First-principles data

MS0 predicts that ordered AgInTe₁.₇₅Se₀.₂₅ [#1] (remark: doubtful: it includes the strain energy of another functional's geometry) has a ΔE_mix vs. P21 AgInTe₂ and P21 AgInSe₂ of 2.737 meV/atom. LDA gives ordered AgInTe₀.₂₅Se₁.₇₅ [#1] (remark: doubtful: it includes the strain energy of another functional's geometry) a ΔE_mix vs. P21 AgInTe₂ and P21 AgInSe₂ of 1.871 meV/atom. r²SCAN+rVV10 gives AgInTeSe [P21] (remark: doubtful: it includes the strain energy of another functional's geometry) a ΔE_mix vs. P21 AgInTe₂ and P21 AgInSe₂ of 9.980 meV/atom.